First-principles data

L12 PtAu3 in Pm-3m | PET-OMAD-S (machine-learned potential) | transverse acoustic velocity vT in polycrystalline form 1.179 km/s | θD from the mean sound velocity 157.2 K
Ga2YN3 in I-4m2 | PBEsol | enthalpy of formation -0.79 eV atom⁻¹
zinc-blende SiC, +3% (110) biaxial strain | LDA | harmonic average of the effective mass of holes over crystal directions 0.506 mₑ [experiment: unstrained SiC (3C, F-43m): hole mass = 0.45 m_e]
rock-salt NaH, under 3 GPa | PBE | Hill-averaged Poisson ratio 0.211 | polycrystalline longitudinal elastic wave velocity vl 6.517 km/s | transverse acoustic velocity vT in polycrystalline form 3.942 km/s | θD from the mean sound velocity 555.9 K